crystal & theory & remark & result \\
\hline
Ca3Zn on amorphous HfSiO4 & r2SCAN with HSE06 band edges & a learned potential made the glass; doubtful & Schottky barrier to the valence band 5.165 eV \\
amorphous Ba₂Ga₂O₅ on a GaN substrate & r2SCAN with hybrid band edges & a learned potential made the glass & hole injection barrier 0.542 eV \\
RuSn–amorphous Al₂O₃ interface & r2SCAN with HSE06 band edges & a learned potential made the glass; doubtful & Schottky barrier to the valence band 3.999 eV \\
MgNi–amorphous Al₂O₃ interface & r2SCAN with HSE06 band edges & a learned potential made the glass; doubtful & Schottky barrier to the valence band 4.974 eV \\
crystalline ScWN₂–amorphous Al₂O₃ interface, with 2 O/nm² at the interface & r2SCAN with HSE06 band edges & a learned potential made the glass; doubtful & Schottky barrier to the valence band 3.896 eV \\
crystalline CrNi–amorphous ZrO₂ interface & r2SCAN with HSE06 band edges & a learned potential made the glass; doubtful & Schottky barrier to the valence band 3.625 eV \\
crystalline IrNi on amorphous ZrO2 with 7 O/nm² between them & r2SCAN with HSE06 band edges & a learned potential made the glass; doubtful & Schottky barrier to the valence band 2.263 eV \\
NdB₆(111) (Pm-3m)/TlInSe₂(110) (I4/mcm) stack & r2SCAN+rVV10 with HSE06 band edges & this method failed a lab check: a barrier's change between two metals on one substrate; 4f levels left out & Schottky barrier to the valence band 0.74 eV \\
amorphous Zn₀.₈Al₀.₂O₁.₁ on a GaN substrate & r2SCAN with hybrid band edges & a learned potential made the glass & hole injection barrier 0.732 eV \\
Ir₃Pt–amorphous Al₂O₃ interface & r2SCAN with HSE06 band edges & a learned potential made the glass; doubtful & Schottky barrier to the valence band 3.168 eV \\
AlPb–amorphous ZrO₂ interface & r2SCAN with HSE06 band edges & a learned potential made the glass; doubtful & Schottky barrier to the valence band 4.169 eV \\
amorphous Nb₀.₈Ge₀.₂O₂.₄ on a 4H-SiC substrate & r2SCAN with hybrid band edges & a learned potential made the glass & hole injection barrier 2.569 eV \\
crystalline IrW–amorphous HfSiO₄ interface & r2SCAN with HSE06 band edges & a learned potential made the glass; doubtful & Schottky barrier to the valence band 4.098 eV \\
Mo₃Tc–amorphous HfO₂ interface & r2SCAN with HSE06 band edges & a learned potential made the glass; doubtful & Schottky barrier to the valence band 3.98 eV \\
Mo₃Pt–amorphous HfSiO₄ interface & r2SCAN with HSE06 band edges & a learned potential made the glass; doubtful & Schottky barrier to the valence band 4.41 eV \\
largely disordered AlCu–amorphous HfSiO₄ interface, with 4.5 O/nm² at the interface & r2SCAN with HSE06 band edges & a learned potential made the glass; doubtful & Schottky barrier to the valence band 4.737 eV \\